Computed values

Compound & Case & Method & Remark & Result \\
\hline
reaction Mo((CH3)3CN)2Cl* → Mo((CH3)3CN)Cl* + (CH3)3CN* on Mo(110) & - & harmonic transition-state theory on RPBE//rev-vdW-DF2 & the saddle has no imaginary mode on a rigid slab & log10 of the forward rate constant in s⁻¹ (200 °C) 5.9; log10 of the forward rate constant in s⁻¹ (300 °C) 6.9; log10 of the forward rate constant in s⁻¹ (400 °C) 7.7; log10 of the backward rate constant in s⁻¹ (300 °C, per site at unit coverages) -3.6 \\
step ScBr* + H* → Sc* + HBr* on the Al/Sc-terminated Al$_{3}$Sc(111) surface & - & harmonic transition-state theory on rev-vdW-DF2 & this method missed its lab check on barriers; no saddle, and the path may rise further & log10 of the forward rate constant in s⁻¹ (200 °C, per site at unit coverages) -17.9; log10 of the forward rate constant in s⁻¹ (300 °C, per site at unit coverages) -12.3; log10 of the forward rate constant in s⁻¹ (400 °C, per site at unit coverages) -8.3; log10 of the backward rate constant in s⁻¹ (300 °C, per site at unit coverages) 11.3 \\
B2_ad → 2 B_ad on Rh(111) & - & harmonic transition-state theory on r²SCAN+rVV10//rev-vdW-DF2 & the same calculation in rev-vdW-DF2 missed its lab check on barriers; the slab's lower magnetic state isn't used & log10 of the forward rate constant in s⁻¹ (200 °C) 6.7; log10 of the forward rate constant in s⁻¹ (300 °C) 7.8; log10 of the forward rate constant in s⁻¹ (400 °C) 8.6; log10 of the backward rate constant in s⁻¹ (300 °C, per site at unit coverages) 6.7 \\
surface decomposition of CH$_{3}$CH* to CH$_{2}$CH* + H* on the Si termination of Mo$_{5}$Si$_{3}$(110) & - & harmonic transition-state theory on r²SCAN+rVV10//rev-vdW-DF2 & the same calculation in rev-vdW-DF2 missed its lab check on barriers & log10 of the forward rate constant in s⁻¹ (200 °C) 4.1; log10 of the forward rate constant in s⁻¹ (300 °C) 5.6; log10 of the forward rate constant in s⁻¹ (400 °C) 6.6; log10 of the backward rate constant in s⁻¹ (300 °C, per site at unit coverages) 4.7 \\
reaction BF* + H* → HF* + B* on Ir(211) & - & harmonic transition-state theory on rev-vdW-DF2 & this method missed its lab check on barriers & log10 of the forward rate constant in s⁻¹ (200 °C, per site at unit coverages) -7.9; log10 of the forward rate constant in s⁻¹ (300 °C, per site at unit coverages) -4.2; log10 of the forward rate constant in s⁻¹ (400 °C, per site at unit coverages) -1.5; log10 of the backward rate constant in s⁻¹ (300 °C, per site at unit coverages) 10.8 \\
the reaction Ru(Me-amd)2* + H* → Ru(Me-amd)* + HMe-amd* on Ru(10-15) & HMe-amd: N,N'-dimethylacetamidine, Me-amd: N,N'-dimethylacetamidinate & harmonic transition-state theory on RPBE//rev-vdW-DF2 & the barrier may be far too high, as the path may not begin at the reactant's lowest pose & log10 of the forward rate constant in s⁻¹ (200 °C, per site at unit coverages) -0.8; log10 of the forward rate constant in s⁻¹ (300 °C, per site at unit coverages) 1.8; log10 of the forward rate constant in s⁻¹ (400 °C, per site at unit coverages) 3.5 \\
the reaction Ta(N(CH3)2)N* → Ta(N(CH3)2)* + N* on N-terminated ε-TaN(10-11) & - & harmonic transition-state theory on optB88-vdW//rev-vdW-DF2 & the same calculation in rev-vdW-DF2 missed its lab check on barriers; the saddle has no imaginary mode on a rigid slab & log10 of the forward rate constant in s⁻¹ (200 °C) -1.6; log10 of the forward rate constant in s⁻¹ (300 °C) 0.8; log10 of the forward rate constant in s⁻¹ (400 °C) 2.6; log10 of the backward rate constant in s⁻¹ (300 °C, per site at unit coverages) 9.0 \\
CH$_{2}$OH* → CHOH* + H* on N/Ti-terminated TiN(100) & - & harmonic transition-state theory on optB88-vdW//rev-vdW-DF2 & the same calculation in rev-vdW-DF2 missed its lab check on barriers & log10 of the forward rate constant in s⁻¹ (200 °C) -4.9; log10 of the forward rate constant in s⁻¹ (300 °C) -1.9; log10 of the forward rate constant in s⁻¹ (400 °C) 0.2; log10 of the backward rate constant in s⁻¹ (300 °C, per site at unit coverages) 8.1 \\
elementary step cyclo-C6* → open-chain C6* over Si-terminated NiSi$_{2}$(111) & chain-C6: a chain of bare carbon atoms, ring-C6: a ring of bare carbon atoms & harmonic transition-state theory on RPBE//rev-vdW-DF2 & the surface itself rearranges & log10 of the forward rate constant in s⁻¹ (200 °C) 7.0; log10 of the forward rate constant in s⁻¹ (300 °C) 8.1; log10 of the forward rate constant in s⁻¹ (400 °C) 8.9; log10 of the backward rate constant in s⁻¹ (300 °C) -4.3 \\
W(CH$_{3}$NCH$_{2}$)* → W* + CH$_{3}$NCH$_{2}$* on the W(110) surface & - & harmonic transition-state theory on rev-vdW-DF2 & this method missed its lab check on barriers & log10 of the forward rate constant in s⁻¹ (200 °C) 7.6; log10 of the forward rate constant in s⁻¹ (300 °C) 8.6; log10 of the forward rate constant in s⁻¹ (400 °C) 9.3; log10 of the backward rate constant in s⁻¹ (300 °C, per site at unit coverages) 5.7 \\
elementary step CCN* → CN* + C* on the Ru/Si-terminated (110) surface of RuSi in the CsCl structure & - & harmonic transition-state theory on rev-vdW-DF2 & this method missed its lab check on barriers & log10 of the forward rate constant in s⁻¹ (200 °C) -1.0; log10 of the forward rate constant in s⁻¹ (300 °C) 1.4; log10 of the forward rate constant in s⁻¹ (400 °C) 3.1; log10 of the backward rate constant in s⁻¹ (300 °C, per site at unit coverages) 3.5 \\
reaction Al(CH3CH(CH2)CH3)2(iPr-amd)* → Al(CH3CH(CH2)CH3)(iPr-amd)* + CH3CH(CH2)CH3* on Al/Ni-terminated NiAl(110) & iPr-amd: N,N'-diisopropylacetamidinate & harmonic transition-state theory on rev-vdW-DF2 & this method missed its lab check on barriers & log10 of the forward rate constant in s⁻¹ (200 °C) 1.3; log10 of the forward rate constant in s⁻¹ (300 °C) 3.1; log10 of the forward rate constant in s⁻¹ (400 °C) 4.4; log10 of the backward rate constant in s⁻¹ (300 °C, per site at unit coverages) 0.4; log10 of the reaction probability per collision from the gas (300 °C) -6.5 \\
NHN* → N$_{2}$* + H* on the Mo/N-terminated β-Mo$_{2}$N(001) surface & - & harmonic transition-state theory on rev-vdW-DF2 & this method missed its lab check on barriers & log10 of the forward rate constant in s⁻¹ (200 °C) 5.0; log10 of the forward rate constant in s⁻¹ (300 °C) 6.5; log10 of the forward rate constant in s⁻¹ (400 °C) 7.5; log10 of the backward rate constant in s⁻¹ (300 °C, per site at unit coverages) 2.6 \\
elementary step AlCl3F* → AlCl2F* + Cl* on the Al-terminated (110) surface of γ-TiAl & - & harmonic transition-state theory on RPBE//rev-vdW-DF2 & - & log10 of the forward rate constant in s⁻¹ (200 °C) 12.4; log10 of the forward rate constant in s⁻¹ (300 °C) 12.4; log10 of the forward rate constant in s⁻¹ (400 °C) 12.4; log10 of the backward rate constant in s⁻¹ (300 °C, per site at unit coverages) 9.4 \\
reaction Ta(CH$_{3}$O)$_{5}$* + H* → Ta(CH$_{3}$O)$_{4}$* + CH$_{3}$OH* on Si-terminated TaSi$_{2}$(10-12) & - & harmonic transition-state theory on RPBE//rev-vdW-DF2 & the saddle is only one stage's, and another may be higher; DFT didn't follow the whole path & log10 of the forward rate constant in s⁻¹ (200 °C, per site at unit coverages) -2.2; log10 of the forward rate constant in s⁻¹ (300 °C, per site at unit coverages) 0.4; log10 of the forward rate constant in s⁻¹ (400 °C, per site at unit coverages) 2.2; log10 of the backward rate constant in s⁻¹ (300 °C, per site at unit coverages) -7.1 \\
decomposition of surface-bound CH$_{3}$CO to surface-bound CH$_{3}$C and oxygen adatom on Cu(111) & - & harmonic transition-state theory on RPBE//rev-vdW-DF2 & - & log10 of the forward rate constant in s⁻¹ (200 °C) -8.4; log10 of the forward rate constant in s⁻¹ (300 °C) -4.8; log10 of the forward rate constant in s⁻¹ (400 °C) -2.3; log10 of the backward rate constant in s⁻¹ (300 °C, per site at unit coverages) 5.1 \\
hydrogen loss from adsorbed SiH$_{2}$Br$_{2}$ (SiH$_{2}$Br$_{2}$* → SiHBr$_{2}$* + H*) on the Si/Ti-terminated C54-TiSi$_{2}$(131) slab with bulk axes a < b < c & - & harmonic transition-state theory on RPBE//rev-vdW-DF2 & an adsorbate has partly split; the barrier may be too low, as DFT didn't follow the whole path; it probably has a faster way to split & log10 of the forward rate constant in s⁻¹ (200 °C) 9.8; log10 of the forward rate constant in s⁻¹ (300 °C) 10.4; log10 of the forward rate constant in s⁻¹ (400 °C) 10.9 \\
surface decomposition of PH$_{3}$* to PH$_{2}$* + H* on the Si termination of CoSi$_{2}$(111) & - & harmonic transition-state theory on r²SCAN+rVV10//rev-vdW-DF2 & the same calculation in rev-vdW-DF2 missed its lab check on barriers & log10 of the forward rate constant in s⁻¹ (200 °C) 4.1; log10 of the forward rate constant in s⁻¹ (300 °C) 5.7; log10 of the forward rate constant in s⁻¹ (400 °C) 6.8; log10 of the backward rate constant in s⁻¹ (300 °C, per site at unit coverages) 2.8; log10 of the reaction probability per collision from the gas (300 °C) 0.0 \\
the reaction MoI4* + SiH3* → MoI3* + SiH3I* on Si-terminated hexagonal MoSi2(10-11) & - & harmonic transition-state theory on RPBE//rev-vdW-DF2 & the surface itself rearranges; close to its periodic image, so may depend on the cell's size; only an estimate, as no saddle converged; further bonds break past the saddle & log10 of the forward rate constant in s⁻¹ (200 °C, per site at unit coverages) -1.9; log10 of the forward rate constant in s⁻¹ (300 °C, per site at unit coverages) 0.6; log10 of the forward rate constant in s⁻¹ (400 °C, per site at unit coverages) 2.4; log10 of the backward rate constant in s⁻¹ (300 °C, per site at unit coverages) 1.4 \\
chain-breaking step C6* → 2 CCC* on the Al-terminated RuAl(100) slab & chain-C6: a chain of bare carbon atoms & harmonic transition-state theory on rev-vdW-DF2 & this method missed its lab check on barriers & log10 of the forward rate constant in s⁻¹ (200 °C) -5.9; log10 of the forward rate constant in s⁻¹ (300 °C) -2.9; log10 of the forward rate constant in s⁻¹ (400 °C) -0.7; log10 of the backward rate constant in s⁻¹ (300 °C, per site at unit coverages) 8.7 \\
the reaction chain-C6* → CCCC* + C2* on Co/Si-terminated CoSi(100) & chain-C6: a chain of bare carbon atoms & harmonic transition-state theory on rev-vdW-DF2 & this method missed its lab check on barriers; the barrier may be far too high, as the path may not begin at the reactant's lowest pose & log10 of the forward rate constant in s⁻¹ (200 °C) 2.3; log10 of the forward rate constant in s⁻¹ (300 °C) 4.0; log10 of the forward rate constant in s⁻¹ (400 °C) 5.2; log10 of the backward rate constant in s⁻¹ (300 °C, per site at unit coverages) 8.7 \\
H transfer from adsorbed Cp to the Al/Ir-terminated IrAl(110) surface to form cyclo[CCHCHCHCH]* and H* & - & harmonic transition-state theory on optB88-vdW//rev-vdW-DF2 & the same calculation in rev-vdW-DF2 missed its lab check on barriers & log10 of the forward rate constant in s⁻¹ (200 °C) 4.7; log10 of the forward rate constant in s⁻¹ (300 °C) 6.3; log10 of the forward rate constant in s⁻¹ (400 °C) 7.3; log10 of the backward rate constant in s⁻¹ (300 °C, per site at unit coverages) 7.7 \\
reaction Ti(C6H6)* → Ti* + C6H6* on Si-terminated TiSi(210) (axes b < c < a) & - & harmonic transition-state theory on rev-vdW-DF2 & this method missed its lab check on barriers; no saddle was found on the path & log10 of the forward rate constant in s⁻¹ (200 °C) -4.4; log10 of the forward rate constant in s⁻¹ (300 °C) -1.0; log10 of the forward rate constant in s⁻¹ (400 °C) 1.5; log10 of the backward rate constant in s⁻¹ (300 °C, per site at unit coverages) 13.0 \\
reaction SiH2I* → SiHI* + H* on Si-terminated ZrSi2(021) (axes c < a < b) & - & harmonic transition-state theory on r²SCAN+rVV10//rev-vdW-DF2 & the same calculation in rev-vdW-DF2 missed its lab check on barriers & log10 of the forward rate constant in s⁻¹ (200 °C) 7.5; log10 of the forward rate constant in s⁻¹ (300 °C) 8.4; log10 of the forward rate constant in s⁻¹ (400 °C) 9.1; log10 of the backward rate constant in s⁻¹ (300 °C, per site at unit coverages) 4.2 \\
surface reaction Ir(CH$_{2}$CHCH)_ad → Ir_ad + CH$_{2}$CHCH_ad on IrSi(011) (Si-terminated, b < a < c axis convention) & - & harmonic transition-state theory on optB88-vdW//rev-vdW-DF2 & the same calculation in rev-vdW-DF2 missed its lab check on barriers; the surface itself rearranges & log10 of the forward rate constant in s⁻¹ (200 °C) 2.6; log10 of the forward rate constant in s⁻¹ (300 °C) 4.4; log10 of the forward rate constant in s⁻¹ (400 °C) 5.7; log10 of the backward rate constant in s⁻¹ (300 °C, per site at unit coverages) 6.1 \\
reaction Rh(CH2CCH2)* → Rh* + CH2CCH2* on Si-terminated MnP-type RhSi(011) (axes b < a < c) & - & harmonic transition-state theory on optB88-vdW//rev-vdW-DF2 & the same calculation in rev-vdW-DF2 missed its lab check on barriers; a much lower path may exist & log10 of the forward rate constant in s⁻¹ (200 °C) 1.1; log10 of the forward rate constant in s⁻¹ (300 °C) 3.3; log10 of the forward rate constant in s⁻¹ (400 °C) 4.8; log10 of the backward rate constant in s⁻¹ (300 °C, per site at unit coverages) 7.5 \\
decomposition of surface-bound CH$_{2}$NH to surface-bound CHNH and hydrogen adatom on Ni(111) & - & harmonic transition-state theory on rev-vdW-DF2 & this method missed its lab check on barriers & log10 of the forward rate constant in s⁻¹ (200 °C) 11.2; log10 of the forward rate constant in s⁻¹ (300 °C) 11.5; log10 of the forward rate constant in s⁻¹ (400 °C) 11.8; log10 of the backward rate constant in s⁻¹ (300 °C, per site at unit coverages) 7.3; log10 of the reaction probability per collision from the gas (300 °C) 0.0 \\
reaction (Cp)* → CHCHCHCHCH* on Al-terminated θ-CuAl2(001) & - & harmonic transition-state theory on optB88-vdW//rev-vdW-DF2 & the same calculation in rev-vdW-DF2 missed its lab check on barriers & log10 of the forward rate constant in s⁻¹ (200 °C) -1.8; log10 of the forward rate constant in s⁻¹ (300 °C) 0.6; log10 of the forward rate constant in s⁻¹ (400 °C) 2.3; log10 of the backward rate constant in s⁻¹ (300 °C) 1.3 \\
decomposition of surface-bound CH$_{3}$CH$_{2}$CH to surface-bound CH$_{3}$CH$_{2}$C and hydrogen adatom on Co(0001) & - & harmonic transition-state theory on optB88-vdW//rev-vdW-DF2 & the same calculation in rev-vdW-DF2 missed its lab check on barriers & log10 of the forward rate constant in s⁻¹ (200 °C) 12.7; log10 of the forward rate constant in s⁻¹ (300 °C) 12.8; log10 of the forward rate constant in s⁻¹ (400 °C) 12.8; log10 of the backward rate constant in s⁻¹ (300 °C, per site at unit coverages) 7.2 \\
surface reaction NH$_{3}$(ads) + Cl(ads) → NH$_{2}$(ads) + HCl(ads) on Hf/N-terminated HfN(100) & - & harmonic transition-state theory on r²SCAN+rVV10//rev-vdW-DF2 & the same calculation in rev-vdW-DF2 missed its lab check on barriers; the program warned about an electronic state; freeing the products takes more than this barrier; a lower minimum lies just before the saddle; a reactant or product has no intact minimum & log10 of the forward rate constant in s⁻¹ (200 °C, per site at unit coverages) -8.6; log10 of the forward rate constant in s⁻¹ (300 °C, per site at unit coverages) -5.0; log10 of the forward rate constant in s⁻¹ (400 °C, per site at unit coverages) -2.4 \\
surface decomposition of SiBr$_{2}$I$_{2}$* to SiBr$_{2}$I* + I* on the Si termination of Mo$_{3}$Si(110) & - & harmonic transition-state theory on rev-vdW-DF2 & this method missed its lab check on barriers; the barrier may be too low, as DFT didn't follow the whole path; the saddle is mainly another motion than the bond's breaking & log10 of the forward rate constant in s⁻¹ (200 °C) 8.8; log10 of the forward rate constant in s⁻¹ (300 °C) 9.5; log10 of the forward rate constant in s⁻¹ (400 °C) 9.9; log10 of the backward rate constant in s⁻¹ (300 °C, per site at unit coverages) 4.9; log10 of the reaction probability per collision from the gas (300 °C) 0.0 \\
the reaction SiO* → O* + Si* on Si-terminated tetragonal WSi2(112) & - & harmonic transition-state theory on r²SCAN+rVV10//rev-vdW-DF2 & the same calculation in rev-vdW-DF2 missed its lab check on barriers & log10 of the forward rate constant in s⁻¹ (200 °C) 9.1; log10 of the forward rate constant in s⁻¹ (300 °C) 9.7; log10 of the forward rate constant in s⁻¹ (400 °C) 10.1; log10 of the reaction probability per collision from the gas (300 °C) 0.0 \\